compound & symmetry & case & method & remark & result \\
\hline
rhombohedral Al$_6$TeO$_{12}$ & R$\bar{3}$, no. 148 & - & DFT (LDA) & - & theoretical smallest direct gap 3.775 eV \\
Sr2PtNi3 & R-3m & - & MACE-MPA-0 (machine-learned potential) & - & shear modulus (Hill average) 37.31 GPa; Young's modulus (Hill average) 97.88 GPa; elastic constant C11 135.9 GPa; elastic constant C12 57.15 GPa; elastic constant C13 63.36 GPa; elastic constant C33 140.8 GPa \\
Ta7Ni & I4/mmm & at 3 GPa & optB88-vdW & - & theoretical band gap 0.0 eV \\
monoclinic La$_3$Cu$_2$Ge$_4$ & C2/m, no. 12 & uniaxially strained by +2.4% along [100], zero transverse strain & DFT-r2SCAN & - & density of states within about 0.2 eV of the Fermi level 0.430 states/eV per atom; energy relative to the unstrained cell 5.130 meV/atom; uniaxial stress, positive in tension 3.207 GPa \\
tetragonal Mg$_2$AuInS$_4$ & I$\bar{4}$2m, no. 121 & (001) plane strained biaxially by +3% & DFT-HSE06 & - & lattice constant a 5.940 Å; lattice constant c 10.72 Å; density 4.289 g/cm³; mean distance to the nearest neighbour 2.479 Å; shortest distance from In to its first shell of neighbours 2.476 Å; longest distance from In to its first shell of neighbours 2.476 Å \\
tetragonal YBa$_2$Cu$_3$O$_6$ & - & - & DFT-PBEsol & doubtful & density of states within about 0.4 eV of the Fermi level 0.385 states/eV per atom \\
tetragonal LuZnSbO & P4/nmm, no. 129 & - & WC & doubtful: the gap is so narrow that the bands may be crossed or inverted & theoretical band gap 0.1 eV \\
orthorhombic CsErCdTe$_3$ & Cmcm, no. 63 & +1.5% uniaxial strain parallel to [001] & BEEF-vdW & - & net magnetic moment 0.5 μB/atom \\